DFT results

LDA run on LaPd6Sn in No. 225 finished: bulk modulus B = 170 GPa